First-principles data

1. gaseous APTES, name: (3-aminopropyl)triethoxysilane: binary-encounter-Bethe (BEB) theory on G0W0 levels//ωB97X-D3(BJ) (remark: this method missed its lab check) peak total electron-impact ionization cross section 37.1 Å²
2. gaseous V(OH)2, name: dihydroxovanadium: binary-encounter-Bethe (BEB) theory on G0W0 levels//ωB97X-D3(BJ) (remark: not checked against measurements) peak total electron-impact ionization cross section 8.63 Å², electron energy at the peak of the ionization cross section 88 eV
3. gaseous AlMe3, name: trimethylaluminium (TMA): binary-encounter-Bethe (BEB) theory on Hartree-Fock orbitals with an ωB97M-V threshold (remark: this method missed its lab check) peak total electron-impact ionization cross section 12.6 Å²
4. gaseous Ge(vinyl)3, name: trivinylgermanium: binary-encounter-Bethe (BEB) theory on G0W0 levels//ωB97X-D3(BJ) (remark: this method missed its lab check) peak total electron-impact ionization cross section 19.9 Å²
5. gaseous Si(SiH3)F3, name: trifluoro(silyl)silane: binary-encounter-Bethe (BEB) theory on G0W0 levels//ωB97X-D3(BJ) (remark: this method missed its lab check) peak total electron-impact ionization cross section 9.69 Å²
6. gaseous ClF3, name: chlorine trifluoride: binary-encounter-Bethe (BEB) theory on Hartree-Fock orbitals with an ωB97M-V threshold (remark: this method missed its lab check) peak total electron-impact ionization cross section 5.62 Å²
7. gaseous ScBr3, name: scandium tribromide: binary-encounter-Bethe (BEB) theory on G0W0 levels//ωB97X-D3(BJ) (remark: not checked against measurements) peak total electron-impact ionization cross section 16.2 Å², electron energy at the peak of the ionization cross section 61 eV
8. gaseous SeOBr2, name: dibromooxoselenium: binary-encounter-Bethe (BEB) theory on G0W0 levels//ωB97X-D3(BJ) (remark: this method missed its lab check) peak total electron-impact ionization cross section 13.5 Å²
9. gaseous OsH3, name: osmium trihydride: binary-encounter-Bethe (BEB) theory on G0W0 levels//ωB97X-D3(BJ) (remark: not checked against measurements) peak total electron-impact ionization cross section 8.98 Å², electron energy at the peak of the ionization cross section 63 eV
10. gaseous Si(NCO)3, name: tris(isocyanato)silicon: binary-encounter-Bethe (BEB) theory on Hartree-Fock orbitals with an ωB97M-V threshold (remark: this method missed its lab check) peak total electron-impact ionization cross section 13.9 Å²
11. gaseous CH3F, name: fluoromethane: binary-encounter-Bethe (BEB) theory on G0W0 levels//ωB97X-D3(BJ) (remark: this method missed its lab check) peak total electron-impact ionization cross section 4.10 Å²
12. gaseous B(allyl)Cl2, name: (allyl)dichloroborane: binary-encounter-Bethe (BEB) theory on G0W0 levels//ωB97X-D3(BJ) (remark: this method missed its lab check) peak total electron-impact ionization cross section 16.3 Å²
13. gaseous Zr(OMe)3(OSiMe3), name: trimethoxo(trimethylsiloxo)zirconium: binary-encounter-Bethe (BEB) theory on G0W0 levels//ωB97X-D3(BJ) (remark: not checked against measurements) peak total electron-impact ionization cross section 34.2 Å², electron energy at the peak of the ionization cross section 77 eV
14. gaseous SnBr, name: tin monobromide: binary-encounter-Bethe (BEB) theory on Hartree-Fock orbitals with an ωB97M-V threshold (remark: this method missed its lab check) peak total electron-impact ionization cross section 9.09 Å²
15. gaseous TiCl(OH)2, name: chlorodihydroxotitanium: binary-encounter-Bethe (BEB) theory on G0W0 levels//ωB97X-D3(BJ) (remark: not checked against measurements) peak total electron-impact ionization cross section 11.4 Å², electron energy at the peak of the ionization cross section 80 eV
16. gaseous Ga(OH)(Me-amd)2, name: bis(N,N'-dimethylacetamidinato)(hydroxo)gallium: binary-encounter-Bethe (BEB) theory on G0W0 levels//ωB97X-D3(BJ) (remark: this method missed its lab check) peak total electron-impact ionization cross section 37.0 Å²
17. gaseous Al(CF3)Cl, name: chloro(trifluoromethyl)aluminium: binary-encounter-Bethe (BEB) theory on G0W0 levels//ωB97X-D3(BJ) (remark: this method missed its lab check) peak total electron-impact ionization cross section 11.0 Å²
18. gaseous SbBr2(NH2), name: amidodibromoantimony: binary-encounter-Bethe (BEB) theory on G0W0 levels//ωB97X-D3(BJ) (remark: this method missed its lab check) peak total electron-impact ionization cross section 16.0 Å²
19. gaseous Rh(C4H6), name: (butadiene)rhodium: binary-encounter-Bethe (BEB) theory on G0W0 levels//ωB97X-D3(BJ) (remark: not checked against measurements) peak total electron-impact ionization cross section 19.7 Å², electron energy at the peak of the ionization cross section 69 eV
20. gaseous LaCl2(OEt), name: dichloro(ethoxo)lanthanum: binary-encounter-Bethe (BEB) theory on Hartree-Fock orbitals with an ωB97M-V threshold (remark: not checked against measurements) peak total electron-impact ionization cross section 18.0 Å², electron energy at the peak of the ionization cross section 74 eV
21. gaseous C3H8, name: propane: binary-encounter-Bethe (BEB) theory on G0W0 levels//ωB97X-D3(BJ) (remark: this method missed its lab check) peak total electron-impact ionization cross section 9.19 Å²
22. gaseous SbCl3(NMe3), name: trichloro(trimethylamine)antimony: binary-encounter-Bethe (BEB) theory on G0W0 levels//ωB97X-D3(BJ) (remark: this method missed its lab check) peak total electron-impact ionization cross section 26.5 Å²
23. gaseous Al(iBu)2, name: diisobutylaluminium: binary-encounter-Bethe (BEB) theory on G0W0 levels//ωB97X-D3(BJ) (remark: this method missed its lab check) peak total electron-impact ionization cross section 27.9 Å²
24. gaseous SnCl, name: tin monochloride: binary-encounter-Bethe (BEB) theory on G0W0 levels//ωB97X-D3(BJ) (remark: this method missed its lab check) peak total electron-impact ionization cross section 8.60 Å²
25. gaseous GaMe(NH2)2, name: diamido(methyl)gallium: binary-encounter-Bethe (BEB) theory on Hartree-Fock orbitals with an ωB97M-V threshold (remark: this method missed its lab check) peak total electron-impact ionization cross section 11.0 Å²
26. gaseous Al(allyl), name: (allyl)aluminium: binary-encounter-Bethe (BEB) theory on Hartree-Fock orbitals with an ωB97M-V threshold (remark: this method missed its lab check) peak total electron-impact ionization cross section 11.2 Å²
27. gaseous V(NHMe)4, name: tetrakis(methylamido)vanadium: binary-encounter-Bethe (BEB) theory on Hartree-Fock orbitals with an ωB97M-V threshold (remark: not checked against measurements) peak total electron-impact ionization cross section 24.4 Å², electron energy at the peak of the ionization cross section 78 eV
28. gaseous GeClI, name: chloroiodogermylene: binary-encounter-Bethe (BEB) theory on G0W0 levels//ωB97X-D3(BJ) (remark: this method missed its lab check) peak total electron-impact ionization cross section 12.9 Å²
29. gaseous BMeI, name: iodo(methyl)boron: binary-encounter-Bethe (BEB) theory on Hartree-Fock orbitals with an ωB97M-V threshold (remark: this method missed its lab check) peak total electron-impact ionization cross section 10.3 Å²
30. gaseous SiF4(NHMe2), name: (dimethylamine)tetrafluorosilicon: binary-encounter-Bethe (BEB) theory on Hartree-Fock orbitals with an ωB97M-V threshold (remark: this method missed its lab check) peak total electron-impact ionization cross section 12.7 Å²
31. gaseous TeHPh, name: hydrido(phenyl)tellurium: binary-encounter-Bethe (BEB) theory on Hartree-Fock orbitals with an ωB97M-V threshold (remark: this method missed its lab check) peak total electron-impact ionization cross section 18.0 Å²
32. gaseous InMe2(iPr), name: isopropyldimethylindium: binary-encounter-Bethe (BEB) theory on Hartree-Fock orbitals with an ωB97M-V threshold (remark: this method missed its lab check) peak total electron-impact ionization cross section 18.6 Å²